Formula & Space group & System & Method & Remark & Result \\
\hline
Ta4ReWTiMn & Pmm2 & - & r2SCAN & - & average DOS within approximately ±0.4 eV of the Fermi level 0.675 states/eV per atom \\
Sn$_{2}$TiO$_{4}$ & #135 & +3% biaxial strain in the (001) plane & r2SCAN & - & volume per atom 16.2 Å³/atom \\
Au3PO6 & Cmmm & - & r2SCAN & - & volume per atom 13.0 Å³/atom \\
Sc$_{5}$Bi$_{4}$Te & #139 & on the lattice of Sc5Bi4Se & BEEF-vdW & - & calculated bandgap energy 0.00 eV \\
Al$_{3}$GaO$_{4}$ & #5 & +1% biaxial strain in the (001) plane & PET-OMat-S (machine-learned potential) & - & volume per atom 13.5 Å³/atom \\
AlGa$_{3}$Te$_{3}$Se & #8 & +1% biaxial strain in the (001) plane & r2SCAN+D3(BJ) & - & volume per atom 29.4 Å³/atom \\
Nb$_{8}$Sn$_{3}$AuC$_{4}$ & #44 & at 3 GPa & HSE06 & - & calculated bandgap energy 0.00 eV \\
rhombohedral barium bismuth oxide & - & +2.4% shear strain between [0001] and [11-20] & PBEsol & doubtful: the cells may differ in a second way, such as a distortion that only some of them made, so their differences needn't come from the stated change & E$_{strain}$ -0.136 meV/atom \\
Pb$_{7}$STe$_{6}$ & #12 & +1% biaxial strain in the (001) plane, other dimensions held & PBEsol & doubtful & hole conductivity effective mass (directional harmonic mean) 0.115 m0 \\
MgNi$_{4}$Ga$_{3}$ & #166 & - & vdW-DF-cx & - & average DOS within approximately ±0.2 eV of the Fermi level 0.441 states/eV per atom \\
MgBi2O6 & P42/mnm & +2% biaxial strain in the (001) plane & r2SCAN+rVV10 & - & E$_{strain}$ 6.425 meV/atom; average in-plane stress (σ$_{xx}$ + σ$_{yy}$)/2 (tensile > 0) 4.297 GPa \\
tetragonal ordered PbS0.25Se0.25Te0.5 & P4/mmm & - & r2SCAN & - & conduction-band effective mass 0.17 m0 \\
AgNa2VSe4 & I-42m & - & r2SCAN & - & volume per atom 25.0 Å³/atom \\
Pb$_{2}$ZrSnO$_{6}$ & #25 & - & WC & - & ΔE$_{f}$ -2.03 eV atom⁻¹ \\
MnHg$_{3}$Se$_{4}$ & #215 & - & MACE-MPA-0 (machine-learned potential) & - & G$_{VRH}$ 11.95 GPa; aggregate Young's modulus Y (VRH) 32.65 GPa; C$_{11}$ 48.97 GPa; C$_{12}$ 36.34 GPa; C$_{44}$ 18.30 GPa; Poisson's ratio (Hill) 0.366 \\
BaLa5Se8 & I-4 & on the lattice of BaLa5S8 & r2SCAN+D4 & - & average DOS within approximately ±0.4 eV of the Fermi level 0.513 states/eV per atom \\